{"compound": "ligand-dissociation step Mo((CH3)3CN)* ⟶ Mo* + (CH3)3CN* at the Mo(321) surface", "method": "r2SCAN+rVV10//rev-vdW-DF2", "remark": "this method puts whole depositions too far uphill", "reaction energy (each species adsorbed separately) [eV]": 0.12}
{"compound": "the reaction SiH2CH3* → CH3* + SiH2* on Ru(0001)", "method": "RPBE//rev-vdW-DF2", "remark": "not checked against measurements; a bond is so stretched that an adsorbate may be little more than its pieces", "reaction energy (each species adsorbed separately) [eV]": 0.70}